Within r²SCAN molecular dynamics, the recoil ejection of Mg from the surface of MgO(100) with each replaced O exchanged for 2 Cl, 2.8 per nm², starting from the bare surface (one trajectory following a 11.14 eV push of Mg directly away from the surface along its normal, 1 Mg-O and 3 Mg-Cl bonds holding it, 0.40 Å beneath the uppermost atom, 1.41 nm² cell at 0 K) is found to have a magnetic moment within the Mg's atomic spheres (at 5.77 fs) of 0.00 μB, a magnetic moment within the Mg's atomic spheres (at 11.7 fs) of 0.00 μB, a magnetic moment within the Mg's atomic spheres (at 16.88 fs) of 0.00 μB, a magnetic moment within the Mg's atomic spheres (at 23.71 fs) of 0.00 μB, a magnetic moment within the Mg's atomic spheres (at 31.72 fs) of 0.00 μB and a magnetic moment within the Mg's atomic spheres (at 39.74 fs) of 0.18 μB.